{"formula": "BaSr₂FeO₅", "sg": "Immm, no. 71", "xc": "r2SCAN+U", "remark": "has imaginary modes; without LO-TO splitting", "highest-frequency Γ mode without LO–TO splitting [cm⁻¹]": 539}
{"formula": "AgMg₂AlSe₄", "sg": "I4̄2m, no. 121", "case": "2p core orbital of aluminum, reference: aluminium, in space group 225", "xc": "r2SCAN meta-GGA", "binding energy with respect to the top of the valence band [eV]": 73.19, "binding energy shift ΔE_B [eV]": 0.49, "core-level binding energy shift due to initial-state effects [eV]": -0.57, "core-hole screening contribution to the binding energy shift [eV]": 1.06}